Simulation summary

formula, case, method, remark, Ti 2p3/2 XPS peak position on a Fermi-referenced binding-energy scale calibrated with one measured line [eV]
clean C54 TiSi₂(001) surface, "surface Ti atom (bonded to H and 8 Si, and to S of the adsorbate; level with the adsorbate-free surface's top heavy atom) beside reacted H2S (split into SH (on Si and Ti) and H (on Si and Ti)), surface coverage 0.64 nm⁻²", RPBE ΔSCF on r2SCAN+rVV10 geometries, "its lab check passed, but had no case like this; the thin slab distorts; the surface is metastable, as it has a lower form; its calibration, in a metal, may not carry over; other products may be lower", 453.97
clean (100) surface of TiN, "surface Ti atom (bonded to 5 N, and to N of the adsorbate; level with the adsorbate-free surface's top heavy atom; one of 2 alike) beside the adsorbed product of the step SiMe2(NMe2)2 → SiMe2(NMe2)* + NMe2*, surface coverage 0.86 nm⁻²", PBEsol ΔSCF on r2SCAN+rVV10 geometries, "its lab check passed, but had no case like this; its calibration, in a metal, may not carry over; the product may have lower forms", 454.96